Simulation summary

formula  space group  case  method  remark  work function [eV]
Pd4InSb3  -  film with its surfaces parallel to the (010) planes, about 11 Å thick (on the ordered crystal's own axes), with Bi for the outermost Sb  mBEEF  -  4.79
NiBaSi  Cmce  (001) surface plane, 11.3 Å film  PBEsol  -  3.94
ScHf4Zn5  P4/mmm  (110) surface, 4.6 Å film  PBEsol  -  4.09
W5NbTa4  P4/mmm  (101) surface plane, 9.4 Å film  PBEsol  -  4.06
PtMg2Sr  Cmcm  (001) surface plane, 4.1 Å film  r2SCAN  -  3.18
Zn2AuY3  P-3m1  (11-20) surface plane, 7.5 Å film  PBEsol  -  3.59
GaAl2PAs2  Immm  (100) surface, 5.4 Å film  LDA  -  4.93
Sn2Ca  -  film with its surfaces parallel to the (10-10) planes, about 12 Å thick, with Pb for the outermost Sn  PBEsol  doubtful  4.13
Sr8N4O  F-43m  (001) surface plane, 5.4 Å film  LDA  doubtful  2.59
MoHfSi4  P4/mmm  (101) surface plane, 12.0 Å film  r2SCAN  -  4.82
Ti5Si  Cmmm  (100) surface plane, 5.9 Å film  HSE06  -  3.82
Zn2AuZr  -  film with its surfaces parallel to the (110) planes, about 9 Å thick, with Ag for the outermost Zn  PBEsol  -  4.45
Ga5NiSc6  Cmmm  (010) surface plane, 13.9 Å film  r²SCAN+rVV10  doubtful: the result may have an error that comes from the set-up or the analysis  3.91
CuTiHf  P4/nmm  (100) surface plane, 7.6 Å film  PBEsol+SOC  -  3.57
AuPd2Hf  P4/mmm  (110) surface plane, 7.3 Å film  HSE06  doubtful  4.54
Ir2Zr  I41/amd  (001) surface plane, 18.5 Å film  MGGAC  -  4.69
Al3Ga2Zr  -  film with its surfaces parallel to the (001) planes, about 12 Å thick (on the ordered crystal's own axes), with In for the outermost Al  r2SCAN  -  4.01
MoTi3C4  C2/m  (010) surface plane, 6.1 Å film  r2SCAN  -  4.00
AmP  Fm-3m  (001) surface, 14.0 Å film  LDA  -  3.87
La5GaSe4  I4/m  (100) surface, 14.4 Å film  HSE06  -  2.45
Cu6Pt  R-3  (11-20) surface plane, 10.2 Å film  r2SCAN  -  4.53
YB  Cmcm  (100) surface plane, 8.8 Å film  HSE06  -  3.78
WPd4  -  (001) film, about 8 Å thick, with Ni for the outermost Pd  HSE06  -  4.58
Al5Ni2TaTi2  P4/mbm  (100) surface plane, 4.3 Å film  PBEsol  -  4.04